r2SCAN run on rhombohedral CaYZn17 in No. 160, (10-11)-oriented surface finished: surface energy γ = 1.13 J/m^2